## ScAl₃ (space group Pm3̄m), lanthanum diffusion via vacancies, on Al's site, paired with a vacancy of Al
DFT-r2SCAN results
remark: this method missed its lab check
Ea for diffusion at constant cv: 0.76 eV

## W₂C (space group P3̄1m), titanium diffusion via vacancies, on W's site, paired with a vacancy of W
RPBE on r2SCAN geometries results
remark: the same calculation in r2SCAN missed its lab check
Ea for diffusion at constant cv: 3.01 eV

## AlRu (space group Pm3̄m), lithium diffusion via vacancies, on Ru's site, paired with a vacancy of Ru
DFT-r2SCAN results
remark: this method missed its lab check; an upper bound
Ea for diffusion at constant cv: 2.00 eV

## CoSi₂ (space group Fm3̄m), lithium diffusion via vacancies, on Si's site, paired with a vacancy of Si
RPBE on r2SCAN geometries results
remark: the same calculation in r2SCAN missed its lab check; an upper bound; a lower path may be missing
Ea for diffusion at constant cv: 1.34 eV

## ZrN (space group Fm3̄m), copper diffusion via vacancies, on Zr's site, paired with a vacancy of Zr
RPBE on r2SCAN geometries results
remark: the same calculation in r2SCAN missed its lab check
Ea for diffusion at constant cv: 2.65 eV

## NbN (space group P6̄m2), tungsten diffusion via vacancies, on Nb's site, paired with a vacancy of Nb
optB86b-vdW on r2SCAN geometries results
remark: the same calculation in r2SCAN missed its lab check
Ea for diffusion at constant cv: 3.12 eV

## WSi₂ (space group I4/mmm), tantalum diffusion via vacancies, on W's site, paired with a vacancy of W
RPBE on r2SCAN geometries results
remark: the same calculation in r2SCAN missed its lab check; may not be converged with the cell's size; a structure wasn't relaxed in its final electronic state; an upper bound
Ea for diffusion at constant cv: 6.60 eV

## TiSi2 (space group Fddd), Pt migration by the vacancy mechanism, on Si's site, paired with a vacancy of Si, axes a < b < c
optB86b-vdW on r2SCAN geometries results
remark: the same calculation in r2SCAN missed its lab check; an upper bound
Ea for diffusion at constant cv: 0.22 eV

## AlNi (space group Pm3̄m), iron diffusion via vacancies, on Al's site, paired with a vacancy of Al
optB86b-vdW on r2SCAN geometries results
remark: the same calculation in r2SCAN missed its lab check
Ea for diffusion at constant cv: 2.18 eV

## TiRu (space group Pm3̄m), aluminum diffusion via vacancies, on Ti's site, paired with a vacancy of Ti
PBEsol on r2SCAN geometries results
remark: the same calculation in r2SCAN missed its lab check; an upper bound
Ea for diffusion at constant cv: 2.92 eV

## HfN (space group Fm3̄m), lithium diffusion via vacancies, on Hf's site, paired with a vacancy of Hf
optB86b-vdW on r2SCAN geometries results
remark: the same calculation in r2SCAN missed its lab check
Ea for diffusion at constant cv: 3.67 eV

## Ti₃SiC₂ (space group P6₃/mmc), tungsten diffusion via vacancies, on Si's site, paired with a vacancy of Si
DFT-r2SCAN results
remark: this method missed its lab check
Ea for diffusion at constant cv: 1.27 eV

## TaC (space group Fm3̄m), nickel diffusion via vacancies, on Ta's site, paired with a vacancy of Ta
optB86b-vdW on r2SCAN geometries results
remark: the same calculation in r2SCAN missed its lab check; a lower path may be missing
Ea for diffusion at constant cv: 3.96 eV

## MoSi₂ (space group I4/mmm), zinc diffusion via vacancies, on Si's site, paired with a vacancy of Si
RPBE on r2SCAN geometries results
remark: the same calculation in r2SCAN missed its lab check; may not be converged with the cell's size
Ea for diffusion at constant cv: 0.84 eV

## TiB₂ (space group P6/mmm), nickel diffusion via vacancies, on Ti's site, paired with a vacancy of Ti
optB86b-vdW on r2SCAN geometries results
remark: the same calculation in r2SCAN missed its lab check; may not be converged with the cell's size; an upper bound
Ea for diffusion at constant cv: 4.62 eV

## TiAl3 (space group I4/mmm), Ni migration by the vacancy mechanism, on Al's site, paired with a vacancy of Al
PBEsol on r2SCAN geometries results
remark: the same calculation in r2SCAN missed its lab check
Ea for diffusion at constant cv: 1.07 eV

## MoN (space group Pnma), cobalt diffusion via vacancies, on Mo's site, paired with a vacancy of Mo, axes b < c < a
DFT-r2SCAN results
remark: this method missed its lab check; the perfect host can distort, which makes this less sure
Ea for diffusion at constant cv: 2.26 eV

## V₂N (space group P3̄1m), copper diffusion via vacancies, on V's site, paired with a vacancy of V
RPBE on r2SCAN geometries results
remark: the same calculation in r2SCAN missed its lab check
Ea for diffusion at constant cv: 2.36 eV

## TiTaN2 (space group I41/amd), Ru migration by the vacancy mechanism, an ordered alloy, on N's site, paired with a vacancy of N
RPBE on r2SCAN geometries results
remark: the same calculation in r2SCAN missed its lab check
Ea for diffusion at constant cv: 1.32 eV

## Ta₂N (space group P3̄1m), molybdenum diffusion via vacancies, on Ta's site, paired with a vacancy of Ta
optB86b-vdW on r2SCAN geometries results
remark: the same calculation in r2SCAN missed its lab check
Ea for diffusion at constant cv: 3.32 eV

## NiSi (space group Pnma), yttrium diffusion via vacancies, on Ni's site, paired with a vacancy of Ni, axes b < a < c
RPBE on r2SCAN geometries results
remark: the same calculation in r2SCAN missed its lab check
Ea for diffusion at constant cv: 0.51 eV

## Mo₂C (space group Pbcn), nickel diffusion via vacancies, on Mo's site, paired with a vacancy of Mo, axes a < c < b
DFT-r2SCAN results
remark: this method missed its lab check; a lower path may be missing
Ea for diffusion at constant cv: 2.40 eV

## TaN (space group P6̄m2), nickel diffusion via vacancies, on N's site, paired with a vacancy of N
PBEsol on r2SCAN geometries results
remark: the same calculation in r2SCAN missed its lab check; may not be converged with the cell's size
Ea for diffusion at constant cv: 1.90 eV

## Nb₂N (space group P3̄1m), silicon diffusion via vacancies, on Nb's site, paired with a vacancy of Nb
PBEsol on r2SCAN geometries results
remark: the same calculation in r2SCAN missed its lab check
Ea for diffusion at constant cv: 2.36 eV